DFT results

Crystal  Space group  Case  Method  Remark  Result
ordered InP0.2Sb0.8  R3m  Si-for-Sb substitution (SiSb) (site 4 of 4), 1 in 12  DFT (r2SCAN)  doubtful  density of states within about 0.4 eV of the Fermi level 0.131 states/eV per atom
iron cobalt nickel boride FeCoNi4B6  Cm  -  DFT-PBE  -  formation energy -0.29 eV per atom